Calculated properties

[DFT (LDA)] SrSn4 (space group I4/mmm): DOS within ~0.2 eV of E_F = 0.488 states/eV per atom
[hybrid DFT (HSE06)] AgPd₂Sn (space group P4mm) (remark: without LO-TO splitting): highest-frequency Γ mode without LO–TO splitting = 176 cm^-1